Within DFT (PBEsol), the Pd impurity on the (111) surface of Cu (copper) [Fm-3m] (unreconstructed stepped (332) surface, 11.7 Å wide terraces, close-packed B steps with triangular microfacets, one first-layer Cu at the step bottom replaced by Pd every 7.6 Å along the step) is found to have a height above the unrelaxed step edge of -2.00 Å, an offset from the unrelaxed step edge towards the lower terrace of 0.81 Å and a shortest Pd-Cu distance of 2.51 Å.
Within DFT (PBEsol), the Ag impurity on the (111) surface of Ir (iridium) [Fm-3m] (Ag substituting for an edge Ir atom of the close-packed B-type step (triangular microfacet) on unreconstructed vicinal (332), terrace width 12.5 Å, one Ag per 8.1 Å of step) is found to have a height above the unrelaxed step edge of 0.14 Å, an offset from the unrelaxed step edge towards the lower terrace of 0.02 Å and a shortest Ag-Ir distance of 2.80 Å.